Computed values

Within DFT-PBE, EuRh2As2 in I4/mmm (lattice fixed to that of EuFe2As2) (remark: doubtful) is found to have a DOS near EF (about ±0.2 eV) of 0.807 states/eV per atom and a spin polarization P close to the Fermi level of 26.80 %.